Simulation summary

[rev-vdW-DF2//r²SCAN+rVV10] pristine β-Ga2O3(010), reaction Ga(HCOO)3* + 3 H* (on O) → Ga vacancy holding 3 H + Ga(HCOO)3(g) at a top Ga atom (originally bonded to 3 O), 1.37 nm² slab cell (remark: not checked against measurements; a state may be metastable; the surface is metastable, as it has a lower form): desorption energy of the etch product = 4.15 eV
[RPBE//r²SCAN+rVV10] HfF4(100), reaction Hf(OCH3)2* + 2 F* → Hf vacancy + HfF2(OCH3)2(g) at a top Hf atom (originally bonded to 6 F), 1.52 nm² cell (remark: not checked against measurements; a state may be metastable): desorption energy of the etch product = 1.04 eV
[HSE06-D3(BJ)//r²SCAN+rVV10] non-crystalline HfF4, reaction Hf(HCOO)2* + 2 F* → Hf vacancy + HfF2(HCOO)2(g) at a top Hf atom (originally bonded to 6 F), 1.39 nm² slab cell (remark: not checked against measurements; one site of one small amorphous model): desorption energy of the etch product = 3.41 eV
[rev-vdW-DF2//r²SCAN+rVV10] α-AlF3(01-12) at its fivefold site, reaction Al(SCH3)2* + F* → Al vacancy + AlF(SCH3)2(g) at a top Al atom (originally bonded to 5 F), 1.92 nm² cell (remark: not checked against measurements; a state may be metastable): desorption energy of the etch product = 4.44 eV
[RPBE//r²SCAN+rVV10] fluorinated (-111) surface of monoclinic HfO2 with 18.3 F atoms per nm², reaction Hf(NH2)4* → Hf vacancy + Hf(NH2)4(g) at a top Hf atom (originally bonded to already come out onto the surface, 6.3 Å from its site, and has 6 F), reconstructed surface, 1.31 nm² cell (remark: not checked against measurements; the surface has many rebuilt forms, and lower ones may exist; the surface is metastable, as it has a lower form): desorption energy of the etch product = 1.20 eV
[RPBE//r²SCAN+rVV10] a-Al2O3 with 7.2 F/nm², reaction Al(CO)2* + 3 F* → Al vacancy + AlF3(CO)2(g) at a top Al atom (originally bonded to 2 O and 2 F), 1.11 nm² slab cell (remark: not checked against measurements; a state may be metastable; one patch of a glass that a learned potential made; the surface is metastable, as it has a lower form): desorption energy of the etch product = -0.52 eV
[ωB97M-V//r²SCAN+rVV10] fluorinated In2O3(111) surface of the bixbyite phase at a F coverage of 3.4 nm⁻², reaction In(Me2amd)* + 2 F* → In vacancy + InF2(Me2amd)(g) (Me2amd = N,N'-dimethylacetamidinate) at a top In atom (originally bonded to 3 O and 3 F), 1.78 nm² slab cell (remark: not checked against measurements; a state may be metastable): desorption energy of the etch product = 5.91 eV
[rev-vdW-DF2//r²SCAN+rVV10] six-coordinated surface site of ScF3(100), reaction ScCl3* → Sc vacancy + ScCl3(g) at a top Sc atom (originally bonded to 6 F), 1.62 nm² slab cell (remark: not checked against measurements; a state may be metastable; includes a rearrangement of the surface; the vacancy's form may be peculiar to r2SCAN+rVV10): desorption energy of the etch product = 3.89 eV
[ωB97M-V//r²SCAN+rVV10] NiCl2(10-14) with one added NiCl2 unit, reaction Ni(NH3)* + 2 Cl* → NiCl2(NH3)(g) at the added Ni atom (originally bonded to 4 Cl), 1.44 nm² cell (remark: not checked against measurements): desorption energy of the etch product = 1.95 eV
[ωB97M-V//r²SCAN+rVV10] fluorinated (-111) surface of monoclinic HfO2 with 18.3 F atoms per nm², reaction HfCl2* + 2 F* → Hf vacancy + HfF2Cl2(g) at a top Hf atom (originally bonded to already come out onto the surface, 6.3 Å from its site, and has 6 F), reconstructed surface, 1.31 nm² cell (remark: not checked against measurements; the surface has many rebuilt forms, and lower ones may exist; the surface is metastable, as it has a lower form): desorption energy of the etch product = 2.88 eV
[HSE06-D3(BJ)//r²SCAN+rVV10] clean (111) surface of bixbyite Y2O3, reaction YCl3(NH3)* + 3 H* (on O) → Y vacancy holding 3 H + YCl3(NH3)(g) at a top Y atom (originally bonded to 5 O), 1.94 nm² slab cell (remark: not checked against measurements; a state may be metastable): desorption energy of the etch product = 5.75 eV
[r²SCAN+rVV10] β-ZrF4(100) surface, reaction Zr(PMe3)* + 4 F* → Zr vacancy + ZrF4(PMe3)(g) at a top Zr atom (originally bonded to 6 F), 1.54 nm² slab cell (remark: not checked against measurements): desorption energy of the etch product = 4.21 eV